Crystal	Case	Theory	Remark	Result
Ge vacancy close to the interface of a Si0.75Ge0.25 epilayer pseudomorphically strained to Si(001)	3.4 Å into Si0.75Ge0.25 from interface 1, local environment 2 Ge + 2 Si	HSE06	one site in one model; this method missed its lab check	a_iso (73Ge, atom with the most spin, q = +1) -131.7 MHz
a Ge dangling bond (backed by two Ge and one O) near the interface of Al2O3 on Ge(001)	0.2 Å into the Ge from interface 2, the lower (001) face of Ge against Al2O3	HSE06	one site in one model; this method missed its lab check	a_iso (73Ge, atom with the most spin, q = 0) -442.5 MHz